With r²SCAN, we obtain for Ga-Y co-doped wurtzite AlN with 4.17% Ga and 4.17% Y on the cation sites (fully relaxed, one Al44Ga2Y2N48 SQS, uniform switching through the layered hexagonal (P6_3/mmc) structure) (remark: not checked against measurements) a switching barrier of 246.2 meV per formula unit and an energy of the reversed state relative to the start, with the dopants left in place of 0.8 meV per formula unit. Calculations on Pca2₁ HfO2 with 6.25% Gd on cation sites and 3.12% F on anion sites (fully relaxed, one Hf30Gd2O62F2 SQS, uniform shift-across (SA) switching path through Pbcm, O passing through the cation planes) with HSE06 on r2SCAN+rVV10 geometries (remark: not checked against measurements) yield a switching barrier of 197.8 meV per formula unit. With r2SCAN+rVV10, we obtain for wurtzite Al0.67Sc0.33N with Mg on 4.17% of the cation sites and Ti on 4.17% of the cation sites (stress-free, one quasi-random Al28Sc16Ti2Mg2N48 cell, uniform polarization reversal through the layered hexagonal structure) (remark: not checked against measurements) a switching barrier of 53.2 meV per formula unit, an energy of the reversed state relative to the start, with the dopants left in place of 7.1 meV per formula unit and a spontaneous polarization (half the charge switched along c) of 106.8 μC/cm². Calculations on Sc-substituted polar orthorhombic HfO2 with Sc on 6.25% of cation sites and 1.56% of the O sites vacant to compensate it ((111) film, -3% biaxial strain, Hf30Sc2O63 SQS cell, homogeneous polarization switching with polar and spacer layers interchanged) with LDA (remark: not checked against measurements) yield a switching barrier of 51.8 meV per formula unit, an energy of the reversed state relative to the start, with the dopants left in place of 19.8 meV per formula unit and a spontaneous polarization (half the charge switched along c) of 59.2 μC/cm².